Tricarbonyl(trimethylenemethane)ruthenium adsorbed on a full inhibitor layer of butylsilane (bound by SiH3(nBu) → SiC4H11* + ½ H2; 5.6 per nm²) on bare TiN(100) (1.78 nm² cell, gas at 10 Pa) was studied in transition-state theory on optB88-vdW//r2SCAN+rVV10 (remark: not checked against measurements; its electronic state is in doubt; with estimated vibrations), where its log10(equilibrium coverage) of the molecularly adsorbed species at 250 °C, as a fraction of sites and with reactions neglected equals -10.4.